A Cl_Se-Cl_Se pair in 2H-WSe₂ (2H polytype, at the measured lattice, charge -1, C2v but nearly D3h symmetry) was studied in RPBE, where its average distance between the other chlorine atom of the defect pair and 3 neighboring tungsten atoms equals 2.563 angstrom and its average Cl–W bond length over 3 bonds to one of the two Cl atoms in the defect equals 2.562 angstrom.